At the hybrid DFT (HSE06) level, Bi on Si's site next to a vacancy of Si in diamond cubic Si (space group Fd-3m) (charge +1, spin 1, about Cs symmetry, nucleus: Bi with 3 Si at 2.74 to 2.77 Å, part of the defect, 3.31 Å from the atom with the most spin) (remark: the ground state is unsure; the isotropic part lacks core polarization) shows a ²⁰⁹Bi isotropic hyperfine parameter a of 3114 MHz and a b for ²⁰⁹Bi (A∥ = a + 2b) of 27.3 MHz.